DFT results

crystal & system & theory & remark & result \\
\hline
monoclinic HfO$_2$ & Al$_{\mathrm{Hf}}$-S$_{\mathrm{O}}$ associate, charge +3, at a 3-fold site of O, C1 symmetry, local vibrational mode: the 2nd highest of 2, mainly a stretch of O-S & RPBE at r2SCAN's lattice & its lab check passed, but had no case like this; may lie within the host's longitudinal optical band & harmonic vibrational frequency 826 1/cm \\
m-ZrO$_2$ & Si$_{\mathrm{Zr}}$-Ta$_{\mathrm{Zr}}$ associate, charge-state-specific ground-state geometry & DD-r2SCAN & not checked against measurements & lowest diagonal component of the elastic dipole tensor in its principal axes, for charge state -1 and a Fermi level at the valence band edge (positive if it swells the crystal) -7.3 eV; intermediate principal value of the force dipole tensor (elastic dipole, positive for dilation of the crystal) in the -1 charge state, E$_F$ at the valence band top 5.5 eV; highest principal component of the elastic dipole tensor, P$_{max}$ (charge state -1, Fermi level at the valence band maximum, positive for expansion of the host) 9.4 eV \\